{"compound": "dissociation of adsorbed CH₃CH₂I to adsorbed CH₃CHI and H on Rh(111) with 1.9 preadsorbed acetylacetonate ligands per nm²", "system": "1.57 nm² cell, acac: acetylacetonate", "method": "rev-vdW-DF2", "remark": "this method missed its lab check on clean surfaces' barriers", "activation barrier from the adsorbed reactant [eV]": 0.74, "reverse activation barrier from the separately adsorbed products [eV]": 0.68}
{"compound": "reaction RuO(dmbd)* → Ru(dmbd)* + O* on Ru(10-11)", "system": "dmbd: 2,3-dimethylbutadiene", "method": "r2SCAN+rVV10//rev-vdW-DF2", "remark": "the same calculation in rev-vdW-DF2 missed its lab check", "activation barrier from the adsorbed reactant [eV]": 0.04}
{"compound": "the reaction Ir(cod)(Cp)* → Ir(cyclo[CCHCHCHCH])(cod)* + H* on Ir(111) precovered with 7.4 O per nm²", "system": "1.61 nm² cell, cod: 1,5-cyclooctadiene", "method": "optB88-vdW//rev-vdW-DF2", "remark": "the same calculation in rev-vdW-DF2 missed its lab check on clean surfaces' barriers; the barrier may be too high, as the path starts above the reactants' lowest state", "activation barrier from the adsorbed reactant [eV]": 0.94, "energy of the transition state less that on the clean surface, both relative to the gas [eV]": 0.54}
{"compound": "the reaction Ni(CH2CHCH2)(Cp)* → Ni(Cp)* + CH2CHCH2* on Ni/Si-terminated NiSi(111) precovered with 4.3 I per nm²", "system": "1.16 nm² cell", "method": "RPBE//rev-vdW-DF2", "remark": "the layer rearranges into a higher form than its reference, and a lower one may exist; the reactant is unbound in this method, so this means little", "activation barrier from the adsorbed reactant [eV]": 1.39}
{"compound": "the reaction Mo(acac)2* → Mo(acac)* + acac* on Mo(111)", "system": "acac: acetylacetonate", "method": "rev-vdW-DF2", "remark": "this method missed its lab check; an earlier saddle may be higher", "activation barrier from the adsorbed reactant [eV]": 0.24}